According to HSE06 on r²SCAN+rVV10 geometries, the non-polar Pbcn phase of HfO$_{2}$ with 6.25% of the cations replaced by Er and 1.56% of the O sites vacant for charge compensation (cell and ions relaxed to zero stress, single Hf$_{30}$Er$_{2}$O$_{63}$ SQS cell) (remark: not checked against measurements; 4f levels left out) has a highest filled level relative to the polar Pca21 phase's (aligned at the anions) of -0.31 eV and a lowest empty level relative to the polar Pca21 phase's (aligned at the anions) of -0.23 eV.
At the optB88-vdW//rev-vdW-DF2 level, the reaction RuCl* → Ru* + Cl* on Ru/Si-terminated CsCl-type RuSi(110) (remark: this method puts whole depositions too far uphill) shows a reaction energy (each species adsorbed separately) of 0.83 eV.
According to rev-vdW-DF2//r²SCAN+rVV10, the removal of one surface atom as SiF4(g) on Cl-terminated Si(111) (one Cl per top Si atom) with 7.8 Cl per nm² replaced by F (periodic surface cell, 1.15 nm² in area) (remark: not checked against measurements; an upper bound) has a removal energy (at the easiest site found, with any ligands taken from the surface) of 4.44 eV.
According to HSE06 + Boltzmann transport with a constant relaxation time, Ag1 Ba1 in Pnma, #62 (relaxed using the r2SCAN functional, b the shortest axis and a the longest) (remark: the same calculation in r2SCAN missed its lab check on Hall coefficients for a constant mean free path; the mean Hall coefficient's sign depends on the scattering that is assumed) has an ordinary weak-field Hall coefficient at 295 K (negative if electron-like) (field along a) of 5.06 ×10⁻¹⁰ m³/C, an ordinary weak-field Hall coefficient at 295 K (negative if electron-like) (field along b) of -10.2 ×10⁻¹⁰ m³/C, an ordinary weak-field Hall coefficient at 295 K (negative if electron-like) (field along c) of 6.29 ×10⁻¹⁰ m³/C and an ordinary weak-field Hall coefficient at 295 K (negative if electron-like) (averaged over directions) of 0.398 ×10⁻¹⁰ m³/C.
At the DFT (r2SCAN) level, aluminium arsenide (AlAs) in F$\bar{4}$3m, #216 (under uniaxial tension along [100], all other stress components relaxed) shows a Young's modulus (at small strain) of 81 GPa.
According to DFT (r2SCAN), S substituting for Si at the coincidence interface of tetragonal MoSi2(110) with Ti(0001) (substituting on the most compressed Si site, one solute atom per 0.71 nm², matched at 4:9 surface cells, rotated by 0.1°, Ti strained by 2.8% and 2.5%) (remark: not checked against measurements; an idealized interface, with no sites tried inside the Ti; a lower structure may exist; a lower, rearranged form isn't counted) has a segregation energy from a substitutional site in bulk MoSi2 (negative if bound) of -1.79 eV.
At the rev-vdW-DF2 level, the band of the symmetric N-H stretch of hydrogen-bonded NH2 bonded to Si (the lower in wavenumber of 2 such; 2 modes per cell) at the reacting site after the step N-MoF5* + N2H4 → N-MoF4(NHNH2)* + HF (earlier: MoF6 binds at N-H and loses F as HF; one surface proton had also moved) on β-Si3N4(0001) with 6.0 NH2 and 6.0 NH per nm² (1.5 nm² cell) (remark: such values missed their lab check in r2SCAN+rVV10; the product may have lower forms) shows a harmonic wavenumber (intensity-weighted mean) of 3356 cm-1.
At the r²SCAN+rVV10 level, the reaction O-H* + Ru(EtCp)(dmpd) → O-Ru(EtCp)* + Hdmpd (Ru(EtCp)(dmpd) = (2,4-dimethylpentadienyl)(ethylcyclopentadienyl)ruthenium) on amorphous SiO$_{2}$ surface with an OH density of 4.1 nm⁻² (1.45 nm² of surface per supercell) (remark: this method missed its lab check on barriers; an approximate top, which may be no true saddle; one patch of a glass that a learned potential made; the slab has a lower form) shows an activation barrier (from the adsorbed state) of 0.69 eV and a transition-state energy (relative to the separated reactants) of -0.56 eV.
According to DD-PBE0, a self-trapped hole center in the peroxide configuration (q = +2) in amorphous In-Ga-Zn oxide (2:1:1 cation ratio) (in the few-Å vicinity of a VBM O atom, initially threefold coordinated (Zn 1.90 Å, Ga 1.97 Å, In 2.05 Å)) (remark: a learned potential made the glass; not checked against measurements, and a related check on crystals missed; one site in one model) has a transition level below conduction band (+2/0) of 1.87 eV and a transition level above valence band (+2/0) of 1.37 eV.
At the r²SCAN+rVV10//rev-vdW-DF2 level, Rh(EtCp)(chd) adsorbed on Rh(111) precovered with 10.2 H per nm² (1.57 nm² cell, chd: 1,3-cyclohexadiene) (remark: the same calculation in rev-vdW-DF2 missed its lab check on clean surfaces; the slab's lower magnetic state isn't used) shows an adsorption energy (negative if bound) of -1.64 eV and a change in adsorption energy from the clean surface (positive if weaker) of 0.27 eV.
At the hybrid DFT (HSE06) level, Al$_{\mathrm{i}}$ in gallium monoarsenide (GaAs) (minimum-energy geometry along the jump path) (remark: a rival form or path lies close; the same calculation in r2SCAN missed its lab check) shows a relaxation volume (charge +1, Fermi level at the valence band top) of 20.3 Å³ and a relaxation volume (charge +1, Fermi level at the conduction band bottom) of 39.1 Å³.
According to hybrid DFT (HSE06), the V$_{\mathrm{Si}}$-V$_{\mathrm{C}}$ associate in 3C-carborundum in F$\bar{4}$3m, #216 (3C polytype, charge -1, spin 1/2, about Cs symmetry, nucleus: Si with 4 C at 1.83 to 1.91 Å, 1.83 Å from the atom with the most spin, mean of 2 alike) has a net spin on the atom (in its Voronoi cell) of 0.011 electrons, a net s spin on the atom (in its PAW sphere) of -0.003 electrons, a net p spin on the atom (in its PAW sphere) of -0.007 electrons and a net d spin on the atom (in its PAW sphere) of 0.011 electrons.
According to DFT (PBEsol), Cl substituting for Al at the coincidence interface of Al-terminated θ-CuAl2(001) with Ti(0001) (A = 1.08 nm² per solute, coincidence lattice of 3:15 surface meshes, azimuthal rotation 15°, Ti strained by 0.1% and -3.6%) (remark: the same calculation in r2SCAN missed its lab check; an idealized interface, with no sites tried inside the Ti; the partner has distorted; the interface was relaxed in a higher electronic state; the conductor would break within itself first) has a Rice-Wang change in the work of separation per solute atom (negative if embrittling) (solute on the Ti fracture surface) of -2.20 eV.
According to DFT (r2SCAN), anti-post-perovskite V$_{3}$PN (remark: not checked against measurements) has a ballistic conductance per area (across the (111) plane) of 0.705 ×10¹⁵ S/m² and a ballistic conductance per area (mean over all planes) of 0.650 ×10¹⁵ S/m².
At the r²SCAN ΔSCF on r²SCAN+rVV10 geometries level, a surface W atom (bonded to 10 W, and to 2 C and Ru of the adsorbate; level with the adsorbate-free surface's top heavy atom) beside reacted tricarbonyl(2,3-dimethylbutadiene)ruthenium (split into C8H10O2Ru (on W) and CO (on W)) on pristine tungsten (110) substrate (θ = 0.88 nm⁻²) (remark: its lab check passed, but had no case like this; other products may be lower) shows a core-level W 4f7/2 binding energy (from the Fermi level, calibrated to one measured line) of 31.21 eV, a core-level W 4f7/2 binding-energy shift (relative to the substrate's own line) of -0.18 eV, an initial-state part of the W 4f7/2 shift (relative to the substrate's own line) of -0.13 eV and a final-state (screening) part of the W 4f7/2 shift (relative to the substrate's own line) of -0.05 eV.
At the r²SCAN+rVV10 level, the reaction O-H* + butanal → O-(butanal·H)* on Cu native-oxide surrogate, Cu$_{2}$O(100) with 5.6 bridging OH per square nanometer (1.43 nm² of surface per supercell) shows a H-O distance at the transition state (a bond that the reaction forms) of 1.27 Å, a C-O distance at the transition state (a bond that the reaction forms) of 1.74 Å, a O-H distance at the transition state (a bond that the reaction breaks) of 1.20 Å and a lower bound on the transition state's imaginary frequency of 1580 cm-1.
At the r²SCAN on r²SCAN+rVV10 geometries level, a freestanding (112)-oriented tetragonal HfO$_{2}$ (P42/nmc) thin film with a thickness of 8 cation layers (indexed with a = 3.6 Å, b = 3.6 Å, c = 5.2 Å, coverage of 4 H$_{2}$O per 36 Å² on each surface) (remark: not checked against measurements; it may have no barrier to the lower form; only metastable) shows an energy relative to the bulk monoclinic (P21/c) phase and free H2O at 0 K of -24.4 meV per cation.
According to DD-RSH-CAM, Cl$_{\mathrm{i}}$ in tetragonal lead(II) titanate has a distance from the Cl atom to its nearest neighbour, O (charge +3) of 1.63 Å.
At the PBEsol ΔSCF on r²SCAN+rVV10 geometries level, an F atom (bonded to Hf) of intact adsorbed HfF4 on pristine ruthenium (0001) substrate (θ = 0.99 nm⁻²) (remark: not checked against measurements) shows a core-level F 1s binding-energy shift (relative to F bonded to Hf in gaseous HfF4, after adding the adsorbate-free surface's work function) of -3.12 eV.
At the DFT (r2SCAN) level, an O atom (bonded to 1 In, 1 Ga and 2 Zn; 3.18 Å from the defect) at an O vacancy (charge 0; the missing O was bonded to 1 In, 1 Ga and 1 Zn; nearest metals Ga at 1.4 Å, Zn at 2.0 Å, In at 2.0 Å, In at 3.3 Å and Zn at 3.4 Å) in amorphous In-Ga-Zn oxide (In:Ga:Zn = 2:3:1) (remark: not checked against measurements; a learned potential made the glass; with the core hole its sign may differ) shows an initial-state O 1s binding-energy shift (relative to its element's mean in the defect-free film) of 0.12 eV and an initial-state O 1s binding-energy shift (relative to the same atom without the defect) of -0.04 eV.
According to PBE0-D3(BJ)//ωB97X-D3(BJ), the pre-reaction complex of the gas-phase protolysis WOF$_{4}$ + HCOOH → WO(HCOO)F$_{3}$ + HF (singlet state) (remark: not checked against measurements) has an enthalpy at 298 K relative to the separated reactants of -81.7 kJ/mol.
At the DFT (PBEsol) level, NaCl-type MgO with 5 Be substituted for Mg per 16 formula units (lowest-energy config. found, stress = 0, SG P1, pseudocubic a ≤ b ≤ c) (remark: not checked against measurements; the rock-salt cell is probably only metastable) shows a lattice constant a of 4.151 Å, a lattice constant b of 4.153 Å, a lattice constant c of 4.203 Å, a volume per formula unit of 18.08 Å³ and a largest deviation of a cell angle from 90° of 2.2 degrees.
At the transition-state theory on rev-vdW-DF2//r²SCAN+rVV10 (no better than guessing on published processes) level, the initial uptake of MoCl5 after the inhibitor butanethiol (100 Pa; a full layer wherever it stays) on wurtzite CoO(0001) with 5.7 bridging OH per nm² (a model of cobalt's native oxide) versus amorphous SiO2 with 4.1 OH per nm² (precursor at 10 Pa) (remark: this method missed its lab check on sticking probabilities; first steps on ideal surfaces, not a film's selectivity; one patch of a glass that a learned potential made; the limits are for a further step that takes 1 s or no time; the slab has a lower form; this approach missed its lab check on selectivity; this method nearly closes the oxide's gap; uptake on SiO2 may be too low; uptake on oxidised Co is rough) shows a lower limit of log10 of the uptake rate on oxidised Co over that on SiO2 (550 °C) of -12.5 and a upper limit of log10 of the uptake rate on oxidised Co over that on SiO2 (550 °C) of -11.2.
At the ωB97X-D3(BJ) level, the gas-phase reaction HfCpCl3 + SiCl(OSiH3)3 → HfCl4 + Si(OSiH3)3(cyclo[CHCHCHCHCH]) (second reactant: a molecular model of a chloride; surface modeled: silica) shows a Hf-C distance (reacting bond in the first reactant) of 2.47 Å, a Hf-C Mayer bond order (reacting bond in the first reactant) of 1.82, a Hirshfeld charge on the Hf in the first reactant of 0.56 e, a Si-Cl distance (reacting bond in the second reactant) of 2.06 Å, a Si-Cl Mayer bond order (reacting bond in the second reactant) of 1.12 and a Hirshfeld charge on the Si at the reaction site in the second reactant of 0.57 e.